Simulation summary

| crystal | symmetry | functional | remark | result | lab value |
|---|---|---|---|---|---|
| Ru<sub>2</sub>O<sub>5</sub> | No. 20 | r2SCAN+rVV10 | - | density 6.42 g/cm³; cohesive energy 5.03 eV/atom; states at Fermi level 0.129 per eV per atom | - |
| La<sub>13</sub>CoPdBi<sub>10</sub>Te<sub>3</sub> | No. 146 | r2SCAN | - | formation energy -1.31 eV per atom | - |
| YNiHfN<sub>3</sub> | No. 44 | r2SCAN | - | density 8.93 g/cm³; cohesive energy 6.27 eV/atom; states at Fermi level 0.017 per eV per atom | - |
| ScAs<sub>3</sub>Se<sub>6</sub> | No. 174 | r2SCAN+rVV10 | - | density 4.15 g/cm³; energy above competing phases 86 meV/atom; cohesive energy 3.47 eV/atom | - |
| ZrPdB | No. 164 | r2SCAN | - | volume 14.1 Å³ per atom | - |
| CsSrI<sub>3</sub> (001) | No. 62 | r2SCAN | - | surface energy 0.19 J/m² | - |
| (CH3Cl)2(Cl2) | P21/c | rev-vdW-DF2 | - | density 1.58 g/cm³; energy above competing phases 172 meV/atom | - |
| MnAl<sub>2</sub>BO<sub>6</sub> | No. 62 | HSE06 | - | calculated least direct gap 3.28 eV; density 4.13 g/cm³; energy above competing phases 22 meV/atom | - |
| GaZr2MoN5 | P1 | r2SCAN | - | formation energy -1.19 eV per atom | - |
| CsVF<sub>3</sub> | No. 160 | r2SCAN+U | - | magnetic moment 0.00 μB per atom | - |
| Y<sub>2</sub>IrSe<sub>5</sub> | No. 12 | r2SCAN+rVV10 | - | volume 21.9 Å³ per atom | - |
| FeF3 | P42/mnm | r2SCAN+U | - | largest atomic moment 4.06 μB; magnetisation 0.00 T; lead of parallel spins over the best other order -92 meV per magnetic atom | FeF3 (R-3c): saturation magnetisation = 0.00402 T (300 K, weak ferromagnetic moment); FeF3 (pyrochlore, Fd-3m): ordered moment = 3.32 μB (for Fe, neutron diffraction) |
| Pb<sub>2</sub>S | No. 129 | r2SCAN+rVV10 | - | volume 28.4 Å³ per atom | - |
| BaAu2S2 | I41/amd | r2SCAN | - | magnetic moment 0.00 μB per atom | - |
| CaNiScO4 | P212121 | r2SCAN+U | the magnetic order is undecided | magnetic moment 0.00 μB per atom | - |
| BNO<sub>4</sub> | No. 9 | r2SCAN+rVV10 | - | magnetic moment 0.00 μB per atom | - |